DFT results

Crystal  Space group  System  Functional  Remark  Specific surface energy [J/m²]
OSb2Te2(101) slab  P4/nmm  -  r2SCAN+rVV10  perhaps lowered by a distortion  0.17
Cu2Ga2S3Se(11-1) slab  C2  -  DFT-r2SCAN  -  0.50
NiV2O6  P-1  (100) surface  DFT-r2SCAN  -  0.75
Ge2RhY(131) slab  Cmcm  -  DFT-r2SCAN  -  1.04
BeGeN2(110) slab  Pna21  -  r2SCAN+U  may be polar  2.24
Co4CuSe8(111) slab  F-43m  non-spin-polarized  DFT-r2SCAN  -  0.60
BaBi3Fe3O12Ti(10-14) slab  R3  -  r2SCAN+U  -  0.82
Ge2SSe(103) slab  P21/m  -  r2SCAN+rVV10  -  0.33
Tl3Y2(210) slab  P4/m  -  DFT-r2SCAN  -  0.79
CsTe4(10-2) slab  P21/c  -  DFT-r2SCAN  -  0.13
LiSn  Fd-3m  (211) surface  r2SCAN+rVV10  -  0.23
Mg3Mo4Na2O16(100) slab  P1  -  DFT-r2SCAN  -  0.49
Cu4HoNi(201) slab  Cmmm  non-spin-polarized  DFT-r2SCAN  -  1.62
Bi2InTaO7  Imma  (011) surface  DFT-r2SCAN  -  0.66
Ba5Sb2O2  P4/mmm  (110) surface  r2SCAN+rVV10  -  0.66
LaSnZn(0001) slab  P63/mmc  -  r2SCAN+rVV10  -  1.39